[rVV10] ordered Hf0.25Zr0.75S2 (Pm): volume = 23 Å³ per atom
[GGA-PBEsol] HfNbSi (Ima2), on the lattice of HfWSi: density of states within about 0.2 eV of the Fermi level = 0.554 states/eV per atom, Drude plasma energy (mean over directions) = 4.010 eV, resistivity times mean free path, ρλ (mean over directions) = 13.40 10⁻¹⁶ Ω m²
[LDA] TiNb3CN3 (P4mm): density of states within about 0.2 eV of the Fermi level = 0.449 states/eV per atom
[MACE-MPA-0 (machine-learned potential)] Mo2AuC (R-3m): volume = 14 Å³ per atom
[HSE06] SrCoSi (P4/nmm): elastic constant C33 = 40.11 GPa, elastic constant C44 = 17.86 GPa, Poisson's ratio (Hill average) = 0.191, longitudinal speed of sound in a polycrystal = 4.471 km/s, transverse speed of sound in a polycrystal = 2.764 km/s, elastic Debye temperature = 320.6 K
[HSE06] NaLi3Be2S4 (Cm), at 4 GPa: volume = 15 Å³ per atom
[optB88-vdW] Ti3S2Se4 (P-3m1): volume = 21 Å³ per atom
[PET-OMat-S (machine-learned potential)] PtCuRu2O8 (Immm), -1.5% biaxial strain in the (100) plane (remark: without LO-TO splitting): highest zone-center phonon frequency = 732 cm⁻¹
[LDA] IrZrLiSi (F-43m): hole mass (harmonic mean over directions) = 0.660 m_e
[r²SCAN] Sr2SbI (R-3m): density = 4.363 g/cm³, mean distance to the nearest neighbour = 3.350 Å, lattice constant a = 4.862 Å, lattice constant c = 23.64 Å, mean distance from the Sr site to its 6 nearest neighbours = 3.439 Å
[HSE06] A15 PtTi3, +1.5% shear strain between [001] and [110]: lowest optical phonon at the zone centre (negative if imaginary) = 117.2 cm⁻¹
[HSE06] Pt3Rh6MoCr2 (C2/m): density of states within about 0.4 eV of the Fermi level = 0.666 states/eV per atom, spin polarisation near the Fermi level = 21.42 %, largest spin moment on one atom = 3.306 μB
[r²SCAN] ordered Sn0.625Si0.375 (Cm): formation energy = 0.1 eV per atom
[GGA-PBEsol] SnCoFeCr (F-43m) (remark: doubtful; without LO-TO splitting): highest zone-center phonon frequency = 259 cm⁻¹
[DD-r²SCANH+SOC] HfO2 (P42/nmc), +1% uniaxial strain along [110]: theoretical smallest direct gap = 7.166 eV [measured: unstrained HfO2 (phase not stated): smallest direct gap = 5.9 eV]
[PET-OMat-S (machine-learned potential)] Al8CoFeHf2 (I4/mmm): elastic constant C44 = 108.6 GPa, Poisson's ratio (Hill average) = 0.278, longitudinal speed of sound in a polycrystal = 5.623 km/s, transverse speed of sound in a polycrystal = 3.118 km/s, elastic Debye temperature = 415.7 K